First-principles data

Task: estimate the r2SCAN result for SrAg2BSe4 (I222).
Answer: imaginary dielectric function ε2 (interband only) at 0.5 eV 13, imaginary dielectric function ε2 (interband only) at 0.75 eV 14, imaginary dielectric function ε2 (interband only) at 1 eV 5.9, imaginary dielectric function ε2 (interband only) at 1.25 eV 5.1, imaginary dielectric function ε2 (interband only) at 1.5 eV 3.9 and imaginary dielectric function ε2 (interband only) at 2 eV 1.5

Q: What does r2SCAN give for Y3ZnIn2 (P4/mmm)?
A: The imaginary dielectric function ε2 (interband only) at 0.5 eV is 16, the imaginary dielectric function ε2 (interband only) at 0.75 eV is 19, the imaginary dielectric function ε2 (interband only) at 1 eV is 24, the imaginary dielectric function ε2 (interband only) at 1.25 eV is 32, the imaginary dielectric function ε2 (interband only) at 1.5 eV is 32 and the imaginary dielectric function ε2 (interband only) at 2 eV is 26.

Q: What does r2SCAN give for Ag2Au8Ge (P4/mmm)?
A: The imaginary dielectric function ε2 (interband only) at 3 eV is 6.9 and the imaginary dielectric function ε2 (interband only) at 5 eV is 4.7.

Q: What does r²SCAN+rVV10 give for Ca4RhCuZn2 (#187)?
A: The imaginary dielectric function ε2 (interband only) at 3 eV is 4.5 and the imaginary dielectric function ε2 (interband only) at 5 eV is 2.6.

Task: estimate the r2SCAN result for MnNi4Pd (#216).
Answer: imaginary dielectric function ε2 (interband only) at 3 eV 14 and imaginary dielectric function ε2 (interband only) at 5 eV 5.9

Q: What does r2SCAN give for SrCa3Pt (Cmmm)?
A: The imaginary dielectric function ε2 (interband only) at 3 eV is 3.5 and the imaginary dielectric function ε2 (interband only) at 5 eV is 2.5.

Q: What does r2SCAN give for ScPdSn (#189)?
A: The imaginary dielectric function ε2 (interband only) at 0.5 eV is 35, the imaginary dielectric function ε2 (interband only) at 0.75 eV is 25, the imaginary dielectric function ε2 (interband only) at 1 eV is 17, the imaginary dielectric function ε2 (interband only) at 1.25 eV is 18, the imaginary dielectric function ε2 (interband only) at 1.5 eV is 17 and the imaginary dielectric function ε2 (interband only) at 2 eV is 17.

Task: estimate the r2SCAN result for SrAgIn5 (#123).
Answer: imaginary dielectric function ε2 (interband only) at 0.5 eV 75, imaginary dielectric function ε2 (interband only) at 0.75 eV 57, imaginary dielectric function ε2 (interband only) at 1 eV 47, imaginary dielectric function ε2 (interband only) at 1.25 eV 39, imaginary dielectric function ε2 (interband only) at 1.5 eV 31 and imaginary dielectric function ε2 (interband only) at 2 eV 17

Q: What does r2SCAN give for Mg4AlB10 (#191)?
A: The imaginary dielectric function ε2 (interband only) at 0.5 eV is 18, the imaginary dielectric function ε2 (interband only) at 0.75 eV is 3.7, the imaginary dielectric function ε2 (interband only) at 1 eV is 5.4, the imaginary dielectric function ε2 (interband only) at 1.25 eV is 7.3, the imaginary dielectric function ε2 (interband only) at 1.5 eV is 3.1 and the imaginary dielectric function ε2 (interband only) at 2 eV is 4.9.

Task: estimate the r2SCAN result for CuInSn (C2/m).
Answer: imaginary dielectric function ε2 (interband only) at 0.5 eV 101, imaginary dielectric function ε2 (interband only) at 0.75 eV 115, imaginary dielectric function ε2 (interband only) at 1 eV 79, imaginary dielectric function ε2 (interband only) at 1.25 eV 60, imaginary dielectric function ε2 (interband only) at 1.5 eV 47 and imaginary dielectric function ε2 (interband only) at 2 eV 22

Q: What does r2SCAN give for Ir3Zn5 (I4/mmm)?
A: The imaginary dielectric function ε2 (interband only) at 0.5 eV is 45, the imaginary dielectric function ε2 (interband only) at 0.75 eV is 44, the imaginary dielectric function ε2 (interband only) at 1 eV is 27, the imaginary dielectric function ε2 (interband only) at 1.25 eV is 24, the imaginary dielectric function ε2 (interband only) at 1.5 eV is 26 and the imaginary dielectric function ε2 (interband only) at 2 eV is 18.

Task: estimate the r2SCAN result for Ca2Ni3AgAs4 (#115).
Answer: imaginary dielectric function ε2 (interband only) at 0.5 eV 57, imaginary dielectric function ε2 (interband only) at 0.75 eV 57, imaginary dielectric function ε2 (interband only) at 1 eV 39, imaginary dielectric function ε2 (interband only) at 1.25 eV 26, imaginary dielectric function ε2 (interband only) at 1.5 eV 15 and imaginary dielectric function ε2 (interband only) at 2 eV 7.6

Task: estimate the r2SCAN result for AgAuZn4 (#12).
Answer: imaginary dielectric function ε2 (interband only) at 0.5 eV 50, imaginary dielectric function ε2 (interband only) at 0.75 eV 21, imaginary dielectric function ε2 (interband only) at 1 eV 15, imaginary dielectric function ε2 (interband only) at 1.25 eV 27, imaginary dielectric function ε2 (interband only) at 1.5 eV 25 and imaginary dielectric function ε2 (interband only) at 2 eV 20

Task: estimate the r2SCAN result for Ti3Co2Zn (#123).
Answer: imaginary dielectric function ε2 (interband only) at 3 eV 24 and imaginary dielectric function ε2 (interband only) at 5 eV 8.4

Task: estimate the r2SCAN result for body-centered cubic sodium.
Answer: imaginary dielectric function ε2 (interband only) at 3 eV 0.12 and imaginary dielectric function ε2 (interband only) at 5 eV 0.04

Q: What does r2SCAN give for VMnRuSi (#216)?
A: The imaginary dielectric function ε2 (interband only) at 3 eV is 23 and the imaginary dielectric function ε2 (interband only) at 5 eV is 12.

Q: What does r2SCAN give for SrAu2 (Imma)?
A: The imaginary dielectric function ε2 (interband only) at 0.5 eV is 42, the imaginary dielectric function ε2 (interband only) at 0.75 eV is 20, the imaginary dielectric function ε2 (interband only) at 1 eV is 10, the imaginary dielectric function ε2 (interband only) at 1.25 eV is 6.9, the imaginary dielectric function ε2 (interband only) at 1.5 eV is 6.9 and the imaginary dielectric function ε2 (interband only) at 2 eV is 13.

Q: What does r2SCAN give for HfVPd6 (#123)?
A: The imaginary dielectric function ε2 (interband only) at 0.5 eV is 25, the imaginary dielectric function ε2 (interband only) at 0.75 eV is 22, the imaginary dielectric function ε2 (interband only) at 1 eV is 15, the imaginary dielectric function ε2 (interband only) at 1.25 eV is 19, the imaginary dielectric function ε2 (interband only) at 1.5 eV is 23 and the imaginary dielectric function ε2 (interband only) at 2 eV is 40.

Q: What does r2SCAN give for ScRu2Bi (Fm-3m)?
A: The imaginary dielectric function ε2 (interband only) at 0.5 eV is 23, the imaginary dielectric function ε2 (interband only) at 0.75 eV is 15, the imaginary dielectric function ε2 (interband only) at 1 eV is 14, the imaginary dielectric function ε2 (interband only) at 1.25 eV is 18, the imaginary dielectric function ε2 (interband only) at 1.5 eV is 24 and the imaginary dielectric function ε2 (interband only) at 2 eV is 31.

Task: estimate the r2SCAN result for CuAsF6 (copper(I) hexafluoroarsenate) (#225).
Answer: imaginary dielectric function ε2 (interband only) at 3 eV 0.11 and imaginary dielectric function ε2 (interband only) at 5 eV 0.32

Task: estimate the r2SCAN result for BaPt4Ga4 (#137).
Answer: imaginary dielectric function ε2 (interband only) at 3 eV 8.9 and imaginary dielectric function ε2 (interband only) at 5 eV 6.2

Q: What does r2SCAN give for LaPdCuSb2 (P4/nmm)?
A: The imaginary dielectric function ε2 (interband only) at 3 eV is 12 and the imaginary dielectric function ε2 (interband only) at 5 eV is 7.8.

Task: estimate the r2SCAN result for HoAu (#63).
Answer: imaginary dielectric function ε2 (interband only) at 3 eV 4.2 and imaginary dielectric function ε2 (interband only) at 5 eV 6.4

Q: What does r2SCAN give for LiTa3B8 (#191)?
A: The imaginary dielectric function ε2 (interband only) at 0.5 eV is 25, the imaginary dielectric function ε2 (interband only) at 0.75 eV is 30, the imaginary dielectric function ε2 (interband only) at 1 eV is 47, the imaginary dielectric function ε2 (interband only) at 1.25 eV is 29, the imaginary dielectric function ε2 (interband only) at 1.5 eV is 23 and the imaginary dielectric function ε2 (interband only) at 2 eV is 15.